{"formula": "beta-Si3N4 (0001) surface, 6.0 NH2/nm² + 6.0 NH/nm²", "case": "reaction N-WCl4* + NH3 + NH3 → N-WCl3(NH2)* + NH3·HCl (co-reactant's ligand exchange; following N-H* + WCl5 → N-WCl4* + HCl; the grafted W is bonded to one N of the surface; one surface proton has also moved), surface supercell of 1.50 nm²", "xc": "rev-vdW-DF2//r2SCAN+rVV10", "remark": "r2SCAN+rVV10 missed its lab check on barriers", "barrier height referenced to the adsorbed state [eV]": 1.06, "apparent activation energy (TS relative to the separated reactants) [eV]": -0.18, "activation energy of the reverse reaction starting from an intermediate [eV]": 0.56}